optPBE-vdW run on hexagonal Zr₂Zn₂GaGe (zirconium zinc gallium germanide) (space group No. 187) finished: formation energy = -0.43 eV/atom
PET-OMat-S (machine-learned potential) run on Fe6AlGaSi4 (space group I4/mmm) finished: formation energy = -0.43 eV/atom
DFT-PBEsol run on trigonal Be₃Zn₃Se₅Te (space group No. 156) finished: formation energy = -0.61 eV/atom
PET-OMat-S (machine-learned potential) run on tetragonal intermetallic Y₃Ru₂Ga (space group No. 123) finished: formation energy = -0.44 eV/atom
DFT-PBEsol run on tetragonal intermetallic Ba₂ZnCu (space group No. 123) finished: formation energy = 0.01 eV/atom
RPA@r2SCAN run on tetragonal intermetallic PdCuZn (space group No. 107) finished: formation energy = -0.33 eV/atom
optB88-vdW run on cubic intermetallic Ta₃Mo₅ (space group No. 229) finished: formation energy = -0.16 eV/atom
RPA@r2SCAN run on hexagonal La₂S₂HF (space group No. 187) finished: formation energy = -2.58 eV/atom
DFT (LDA) run on tetragonal intermetallic Hf₂RuZn (space group No. 123) finished: formation energy = -0.49 eV/atom
DFT (r2SCAN) run on cubic Cs₃As (cesium arsenide) (space group No. 225) finished: formation energy = -0.39 eV/atom
SCAN run on rhombohedral Mg₂Hg₃STe₄ (space group No. 160) (remark: doubtful: it includes the strain energy of another functional's geometry) finished: formation energy = -0.46 eV/atom
r2SCAN+rVV10 run on Fe2CrCSn (space group P4/mmm) (remark: doubtful: it includes the strain energy of another functional's geometry) finished: formation energy = 0.12 eV/atom
optB88-vdW run on hexagonal Ti₃Ir₂Si₃ (titanium iridium silicide) (space group No. 189) (remark: doubtful: it includes the strain energy of another functional's geometry) finished: formation energy = -0.64 eV/atom
DFT (LDA) run on cubic intermetallic AgRhPdZn (space group No. 216) finished: formation energy = -0.08 eV/atom
DFT (r2SCAN) run on tetragonal CaPtN (calcium platinum nitride) (space group No. 123) finished: formation energy = -0.84 eV/atom
hybrid DFT (HSE06) run on tetragonal intermetallic MnNi₂Al₃ (space group No. 123) (remark: doubtful) finished: formation energy = -0.53 eV/atom
MACE-MPA-0 (machine-learned potential) run on tetragonal BGe₂P (space group No. 122) finished: formation energy = 0.06 eV/atom
AM05 run on rhombohedral In₄AlAs₃Sb₂ (space group No. 160) (remark: doubtful: it includes the strain energy of another functional's geometry) finished: formation energy = -0.14 eV/atom
hybrid DFT (HSE06) run on In4AlSbP4 (space group Imm2) (remark: doubtful: it includes the strain energy of another functional's geometry) finished: formation energy = -0.34 eV/atom
vdW-DF3-opt1 run on rhombohedral Ir₄Sb₄TeSe₃ (space group No. 146) (remark: doubtful: it includes the strain energy of another functional's geometry) finished: formation energy = -0.41 eV/atom
DFT (r2SCAN) run on tetragonal intermetallic PdCuAl₂ (space group No. 123) finished: formation energy = -0.57 eV/atom
PET-OMat-S (machine-learned potential) run on tetragonal RbKMg₂Sb₂ (rubidium potassium magnesium antimonide) (space group No. 99) finished: formation energy = -0.58 eV/atom
DFT-PBEsol run on trigonal CaAl₂C₂ (calcium aluminum carbide) (space group No. 164) finished: formation energy = -0.26 eV/atom
SevenNet-0 (machine-learned potential) run on monoclinic Zr₆Al₂GaN₃ (zirconium aluminum gallium nitride) (space group No. 12) finished: formation energy = -1.11 eV/atom